First-principles data

## amorphous SiO2 with 4.1 OH per nm², bis(ethylcyclopentadienyl)ruthenium adsorbed on a full inhibitor layer of butanoic acid (bound by nPrCOOH + OH* → C4H7O2* + H2O; 3.4 per nm²), less one molecule per cell,, 1.45 nm² cell
r²SCAN+rVV10 results
remark: not checked against measurements; one patch of a glass that a learned potential made; the slab has a lower form
molecular adsorption energy (negative if bound): -0.81 eV